Simulation summary

chromium tantalum oxide (CrTaO4) (space group Imma) by r2SCAN+U -> density 7.65 g/cm³
scandium aluminum oxide (ScAl3O6) (space group Cm) by r2SCAN -> formation energy -3.39 eV per atom
indium oxide (InO) (space group I4/mmm) by r2SCANh -> calculated least direct gap 1.71 eV, calculated band gap with spin-orbit coupling 1.72 eV, density 6.02 g/cm³, energy above competing phases -8 meV/atom
rhombohedral alite (Ca3SiO5) by r2SCAN -> lattice thermal conductivity along a at 300 K by the Boltzmann equation in r2SCAN 2.92 W/(m K), lattice thermal conductivity along b at 300 K by the Boltzmann equation in r2SCAN 2.92 W/(m K), lattice thermal conductivity along c at 300 K by the Boltzmann equation in r2SCAN 2.64 W/(m K), free path beyond which half of the heat is carried at 300 K by the Boltzmann equation in r2SCAN 11.7 nm, mean lattice thermal conductivity with one isotope of each element at 300 K by the Boltzmann equation in r2SCAN 2.83 W/(m K), share of the heat-carrying phonons' scattering that is by four-phonon collisions at 300 K by the Boltzmann equation in r2SCAN 10.2 %